Hf2VAu (P4/nmm) by r²SCAN => density 13.53 g/cm³, energy above competing phases 28 meV/atom, cohesive energy 5.52 eV/atom, states at Fermi level 0.61 per eV per atom
Ni3VO5 (P63/mmc) by r2SCAN+U => density 5.84 g/cm³, energy above competing phases 150 meV/atom, states at Fermi level 0.10 per eV per atom
CrRh4 (R-3m) by r²SCAN => density 11.29 g/cm³, energy above competing phases 85 meV/atom, cohesive energy 5.09 eV/atom, states at Fermi level 1.04 per eV per atom
Ca4MgO5 (R-3m), ISPIN = 1 by r2SCAN+U => density 3.42 g/cm³
BaSrZr2O6 (I-42m) by r²SCAN => density 5.81 g/cm³, energy above competing phases 14 meV/atom, cohesive energy 6.81 eV/atom
Ag2CdSnTe4 (P-42m) by r²SCAN => density 5.85 g/cm³, energy above competing phases 8 meV/atom, cohesive energy 2.65 eV/atom, states at Fermi level 0.06 per eV per atom
BaIn2ZrSe6 (C2/c) by r²SCAN => density 5.07 g/cm³, energy above competing phases 95 meV/atom, cohesive energy 4.03 eV/atom
ZnWSiN4 (Cmcm) by r²SCAN => density 7.57 g/cm³, cohesive energy 5.20 eV/atom, states at Fermi level 0.118 per eV per atom
Li2SrCr2Se5 (P3m1) by r²SCAN => density 4.61 g/cm³, energy above competing phases 145 meV/atom, cohesive energy 3.68 eV/atom
Zr2TiN2 (C2/m) by r²SCAN => density 6.36 g/cm³, energy above competing phases 9 meV/atom, cohesive energy 6.77 eV/atom, states at Fermi level 0.35 per eV per atom
Zn2SiO4-III, ISPIN = 1 by r²SCAN => density 4.27 g/cm³, cohesive energy 4.96 eV/atom; vs experimental value: Zn2SiO4 (willemite, R-3): density = 4 g/cm³
InGeSi (I4/mmm) by r²SCAN => density 5.41 g/cm³, energy above competing phases 257 meV/atom, cohesive energy 3.39 eV/atom, states at Fermi level 0.31 per eV per atom
CoBi3 (P-3) by r2SCAN+rVV10 => density 9.75 g/cm³, energy above competing phases 132 meV/atom, cohesive energy 3.03 eV/atom, states at Fermi level 0.51 per eV per atom
Sc3MoN5 (P-1) by r²SCAN => density 4.60 g/cm³, energy above competing phases 157 meV/atom, cohesive energy 6.08 eV/atom
La2VTe4 (Pnma) by r2SCAN+rVV10 => density 6.41 g/cm³, energy above competing phases 69 meV/atom, cohesive energy 4.80 eV/atom
rhombohedral Al4C3 (R-3m) by r²SCAN => density 2.98 g/cm³, energy above competing phases -220 meV/atom, cohesive energy 5.54 eV/atom; vs experimental value: density = 3 g/cm³ (X-ray density, X-ray diffraction)
Cu3MgCo8O16 (C222) by r2SCAN+U => density 6.02 g/cm³, energy above competing phases 4 meV/atom
NiZrF7 (P21/c) by r2SCAN+U+rVV10 => density 4.39 g/cm³, energy above competing phases 39 meV/atom
NiSc2O5 (P21/m) by r2SCAN+U => density 4.30 g/cm³, energy above competing phases 270 meV/atom
BiNbSe4 (P3) by r2SCAN+rVV10 => density 6.46 g/cm³, energy above competing phases 39 meV/atom, cohesive energy 4.02 eV/atom, states at Fermi level 0.22 per eV per atom
Mn6Ga2Ge (C2/m) by r²SCAN => density 7.12 g/cm³, energy above competing phases 23 meV/atom, cohesive energy 3.38 eV/atom, states at Fermi level 0.52 per eV per atom
orthorhombic MnNiGe (Pnma) by r²SCAN => density 7.83 g/cm³, energy above competing phases 14 meV/atom, cohesive energy 4.24 eV/atom, states at Fermi level 0.45 per eV per atom
AuHfTiO5 (P2/m) by r2SCAN+U => density 8.26 g/cm³, energy above competing phases 58 meV/atom
Cu2NiWS5 (P3) by r2SCAN+rVV10 => density 5.71 g/cm³, states at Fermi level 0.34 per eV per atom